Ir$_2$GeSi (space group #31); revPBE (remark: doubtful: it includes the strain energy of another functional's geometry); enthalpy of formation: -0.44 eV atom⁻¹
HfSi$_6$C$_7$ (space group #160); GGA-PBE (remark: doubtful: it includes the strain energy of another functional's geometry); enthalpy of formation: -0.15 eV atom⁻¹
NiCoSi$_4$ (space group #166); PET-OMat-S (machine-learned potential); enthalpy of formation: -0.43 eV atom⁻¹
Zn$_2$CdMg$_3$O$_6$ (space group #156); r²SCAN; enthalpy of formation: -2.18 eV atom⁻¹
anatase hafnium dioxide (space group #141); SCAN; enthalpy of formation: -3.89 eV atom⁻¹; vs measured: HfO2 (phase not stated): formation enthalpy = -1140 kJ/mol, or -3.93 eV/atom (293 K)
AlIn$_3$Sb$_4$ (space group #156); MACE-MPA-0+D3(BJ) (machine-learned potential); enthalpy of formation: -0.04 eV atom⁻¹
CdSnO$_2$ (space group #99); PBE+D3(BJ); enthalpy of formation: -1.01 eV atom⁻¹
PtAsCu$_6$ (space group #225); GGA-PBE; enthalpy of formation: -0.04 eV atom⁻¹